{"compound": "tetragonal V8Ni intermetallic", "space_group": "#139", "method": "DFT (PBEsol)", "lowest zone-centre optic mode frequency (negative when imaginary) [cm⁻¹]": 168.4}
{"compound": "orthorhombic Fe2Co2Pd4As3P", "space_group": "#42", "method": "r2SCAN+rVV10", "atomic volume [Å³/atom]": 13.3}
{"compound": "rhombohedral Ta5W2 intermetallic", "space_group": "#166", "method": "PET-MAD-S 1.6 (machine-learned potential)", "incompressibility [GPa]": 159}
{"compound": "Cd2Hg3ZnS6", "space_group": "Cm", "system": "at 8 GPa", "method": "r2SCAN meta-GGA", "a [Å]": 14.84, "unit-cell edge length b [Å]": 3.968, "lattice parameter c [Å]": 9.362, "density [g/cm³]": 6.813, "mean nearest-neighbour distance [Å]": 2.386, "minimum first-shell coordination distance d_min of Cd [Å]": 2.445}
{"compound": "β′-MoO3", "space_group": "#14", "system": "at 4.5 gigapascals", "method": "r2SCAN meta-GGA", "remark": "doubtful", "directional harmonic mean hole mass ⟨1/mh*⟩⁻¹ [m_0]": 2.313}
{"compound": "AgGa6Sn", "space_group": "Amm2", "method": "DFT (PBEsol)", "formation energy per atom [eV atom⁻¹]": 0.02}
{"compound": "rhombohedral In2Ga5P5Sb2", "space_group": "#160", "system": "at 1.5 gigapascals", "method": "HSE06 hybrid DFT", "calculated bandgap [eV]": 0.45}
{"compound": "EuNi2Ga", "space_group": "P63/mmc", "method": "DFT (PBEsol)", "formation energy per atom [eV atom⁻¹]": -0.43}